Q: What does r²SCAN+rVV10 give for a free-standing (011) film of 8 cation layers cut from polar orthorhombic (Pca21) HfO2 (polar axis c, 1×2 cell, with 1 × (O²⁻ added on the positive face and O²⁻ taken off on the negative face) per 74 Å² cell) (remark: not checked against measurements)?
A: The average net cation charge from Bader analysis in cation layer 1, counted from the face with positive bound charge is 2.58 e, the average net cation charge from Bader analysis in cation layer 2, counted from the face with positive bound charge is 2.65 e, the average net cation charge from Bader analysis in cation layer 3, counted from the face with positive bound charge is 2.66 e, the average net cation charge from Bader analysis in cation layer 4, counted from the face with positive bound charge is 2.66 e, the average net cation charge from Bader analysis in cation layer 5, counted from the face with positive bound charge is 2.66 e and the average net cation charge from Bader analysis in cation layer 6, counted from the face with positive bound charge is 2.65 e.